Simulation summary

| Formula | Space group | Method | Result |
|---|---|---|---|
| Al<sub>10</sub>Au<sub>5</sub>Gd<sub>2</sub>Si<sub>2</sub> | I4/mmm | r2SCAN meta-GGA | Gd spin moment magnitude (with SOC) 7.09 Bohr magnetons |
| C<sub>15</sub>H<sub>11</sub>I<sub>2</sub>MnN<sub>3</sub> | C2/c | r2SCAN+rVV10 | Mn spin moment magnitude (with SOC) 4.08 Bohr magnetons |
| PuPbLi<sub>2</sub>Br<sub>8</sub> | P-1 | r2SCAN+U | Pu spin moment magnitude (with SOC) 3.85 Bohr magnetons; total spin magnetization with SOC 3.88 μB per formula unit |
| NpIn<sub>2</sub>CsBr<sub>6</sub> | R3 | r2SCAN+U | Np spin moment magnitude (with SOC) 3.65 Bohr magnetons; total spin magnetization with SOC 3.88 μB per formula unit |
| ThCe<sub>3</sub>K<sub>4</sub>S<sub>8</sub> | R-3m | r2SCAN+rVV10 | Ce spin moment magnitude (with SOC) 1.06 Bohr magnetons; total spin magnetization with SOC 3.76 μB per formula unit |
| Ti<sub>2</sub>Sc<sub>2</sub>CSb<sub>2</sub> | I4/mmm | r2SCAN meta-GGA | Ti spin moment magnitude (with SOC) 0.33 Bohr magnetons |
| Pt<sub>8</sub>Mn<sub>2</sub>P | P4/mmm | r2SCAN meta-GGA | Mn spin moment magnitude (with SOC) 4.11 Bohr magnetons; total spin magnetization with SOC 9.35 μB per formula unit |
| Sc2HfCo3 | P-3m1 | r2SCAN meta-GGA | Sc spin moment magnitude (with SOC) 0.31 Bohr magnetons; Hf spin moment magnitude (with SOC) 0.28 Bohr magnetons; Co spin moment magnitude (with SOC) 1.19 Bohr magnetons; total spin magnetization with SOC 1.43 μB per formula unit |
| PuCe<sub>6</sub>O<sub>12</sub> | R-3 | r2SCAN+U | Ce spin moment magnitude (with SOC) 0.63 Bohr magnetons; Pu spin moment magnitude (with SOC) 3.37 Bohr magnetons; total spin magnetization with SOC 7.78 μB per formula unit |
| PtCu<sub>4</sub>O<sub>5</sub> | P2/m | r2SCAN+U | Cu spin moment magnitude (with SOC) 0.58 Bohr magnetons; O spin moment magnitude (with SOC) 0.08 Bohr magnetons |
| FeTaO4 | Pnc2 | r2SCAN+U | Fe spin moment magnitude (with SOC) 4.00 Bohr magnetons |
| PuSrTlBr<sub>6</sub> | P-31c | r2SCAN+rVV10 | Pu spin moment magnitude (with SOC) 4.64 Bohr magnetons; total spin magnetization with SOC 4.86 μB per formula unit |
| Pu<sub>2</sub>CdCuO<sub>8</sub> | Cmmm | r2SCAN meta-GGA | Cu spin moment magnitude (with SOC) 0.68 Bohr magnetons; Pu spin moment magnitude (with SOC) 1.74 Bohr magnetons; O spin moment magnitude (with SOC) 0.12 Bohr magnetons; total spin magnetization with SOC 2.77 μB per formula unit |
| IrCoNbMg | F-43m | r2SCAN meta-GGA | Co spin moment magnitude (with SOC) 1.58 Bohr magnetons |
| SnCuNi<sub>6</sub> | P-6m2 | r2SCAN meta-GGA | Ni spin moment magnitude (with SOC) 0.48 Bohr magnetons; total spin magnetization with SOC 2.60 μB per formula unit |
| Gd<sub>2</sub>CuPo<sub>2</sub>O<sub>14</sub>S<sub>2</sub> | P-1 | r2SCAN+U | Gd spin moment magnitude (with SOC) 6.82 Bohr magnetons; Cu spin moment magnitude (with SOC) 0.70 Bohr magnetons |
| TcUCd<sub>2</sub>O<sub>8</sub> | Cmmm | r2SCAN meta-GGA | Tc spin moment magnitude (with SOC) 0.46 Bohr magnetons |
| VSnPbCl<sub>6</sub> | P-31c | r2SCAN+U+rVV10 | V spin moment magnitude (with SOC) 2.50 Bohr magnetons; total spin magnetization with SOC 3.00 μB per formula unit |
| AgPt<sub>8</sub>Fe<sub>2</sub> | C2/m | r2SCAN meta-GGA | Fe spin moment magnitude (with SOC) 3.45 Bohr magnetons; total spin magnetization with SOC 8.88 μB per formula unit |
| HfNiRuGa | F-43m | r2SCAN meta-GGA | Ni spin moment magnitude (with SOC) 0.39 Bohr magnetons; Ru spin moment magnitude (with SOC) 0.22 Bohr magnetons; total spin magnetization with SOC 0.62 μB per formula unit |
| Ga<sub>2</sub>AuIr<sub>2</sub>MnTi<sub>2</sub> | Pmm2 | r2SCAN meta-GGA | Mn spin moment magnitude (with SOC) 3.15 Bohr magnetons |
| La4Bi2N | I4/mmm | r2SCAN+rVV10 | La spin moment magnitude (with SOC) 0.12 Bohr magnetons; total spin magnetization with SOC 1.76 μB per formula unit |
| CmCu<sub>2</sub>P<sub>2</sub> | P-3m1 | r2SCAN meta-GGA | magnitude of the Cm spin magnetic moment with spin-orbit coupling 6.48 Bohr magnetons; total spin magnetization with SOC 6.52 μB per formula unit |
| HgK<sub>2</sub>F<sub>6</sub> | P-3m1 | r2SCAN meta-GGA | Hg spin moment magnitude (with SOC) 0.57 Bohr magnetons; F spin moment magnitude (with SOC) 0.23 Bohr magnetons |